Calculated properties

When NaSrInF6 in P312 (at 2.5 GPa) is calculated with HSE06+BSE, the E$_b$^exc of the direct-exciton ground state is 2.222 eV, the lowest optically allowed excitonic transition energy is 5.784 eV and the refractive index at 589 nm including excitonic effects is 1.516.

When Cs$_3$SeO$_4$H in P$\bar{4}$3m, #215 is calculated with HSE06+BSE, the E$_b$^exc of the direct-exciton ground state is 0.739 eV, the lowest optically allowed excitonic transition energy is 3.322 eV and the refractive index at 589 nm including excitonic effects is 1.742.

We ran HSE06+BSE on Rb$_2$LiYF$_6$ in Fm$\bar{3}$m, #225 and found that its E$_b$^exc of the direct-exciton ground state is 1.855 eV, its lowest optically allowed excitonic transition energy is 7.620 eV and its refractive index at 589 nm including excitonic effects is 1.562.

We ran HSE06+BSE on Na$_2$TlInCl$_4$ in P2/m, #10 and found that its E$_b$^exc of the direct-exciton ground state is 0.954 eV, its lowest optically allowed excitonic transition energy is 2.861 eV and its refractive index at 589 nm including excitonic effects is 2.239.